Simulation summary

## intermetallic SrAg$_{9}$Zn$_{2}$ [#141], (110)-oriented surface
PBEsol results
work function: 3.8 eV

## Ta$_{3}$Ga$_{2}$N (tantalum gallium nitride) [#213], (211)-oriented surface
r2SCAN results
work function: 3.8 eV

## intermetallic CuGa [#62], (210)-oriented surface
RPBE results
work function: 4.2 eV

## intermetallic YMg$_{4}$Cu [#65], (100)-oriented surface
r2SCAN results
work function: 3.4 eV

## PtB (platinum boride) [#166], (01$\bar{1}$2)-oriented surface
r2SCAN results
work function: 5.2 eV

## intermetallic La$_{2}$Cu$_{2}$Al [#71], (013)-oriented surface
r2SCAN+rVV10 results
work function: 3.3 eV

## Ni$_{2}$Si$_{3}$ (nickel silicide) [#194], (10$\bar{1}$0)-oriented surface, spin polarization neglected
r2SCAN results
work function: 4.9 eV

## intermetallic Co$_{5}$Pt$_{4}$ [#139], (301)-oriented surface
r2SCAN results
work function: 5.1 eV

## ZrCrSi [Pnma], (013) surface
r2SCAN results
work function: 4.0 eV

## intermetallic SmRhBi [#62], (101)-oriented surface
r2SCAN results
work function: 4.3 eV

## intermetallic LaPd$_{2}$Al$_{2}$ [#129], (201)-oriented surface
r2SCAN results
work function: 3.6 eV

## intermetallic SrIr$_{2}$Al$_{9}$ [#141], (110)-oriented surface
r2SCAN results
work function: 3.8 eV

## intermetallic Sc$_{6}$MnRu$_{5}$ [#71], (112)-oriented surface
r2SCAN results
work function: 3.5 eV

## MoPt [Pmma], (100) surface
r2SCAN results
work function: 5.1 eV

## ZrNi$_{4}$As$_{2}$ (zirconium nickel arsenide) [#136], (201)-oriented surface
r2SCAN+rVV10 results
work function: 4.5 eV

## Y$_{3}$SiN$_{2}$ [#59], (001)-oriented surface
r2SCAN+rVV10 results
work function: 2.8 eV

## BaCuAs2 [Cmcm], (111) surface
r2SCAN+rVV10 results
work function: 3.8 eV

## TbPt2Cu3(11-20) slab [P6/mmm, #191]
r2SCAN results
work function: 4.2 eV

## Zr$_{5}$TiN$_{6}$ (zirconium titanium nitride) [#193], (11$\bar{2}$0)-oriented surface
r2SCAN results
work function: 3.2 eV

## Bi$_{3}$TeS$_{6}$ [#11], (10$\bar{2}$)-oriented surface
r2SCAN+rVV10 results
work function: 4.8 eV

## MgRu2Sb [Fm-3m], (210) surface
r2SCAN+rVV10 results
work function: 4.1 eV

## intermetallic Na$_{3}$Sn [#139], (100)-oriented surface
r2SCAN results
work function: 2.8 eV

## intermetallic NbNi$_{3}$ [#59], (001)-oriented surface, spin polarization neglected
r2SCAN+rVV10 results
work function: 4.9 eV

## Sc$_{4}$PS$_{2}$ [#63], (011)-oriented surface
r2SCAN+rVV10 results
work function: 3.3 eV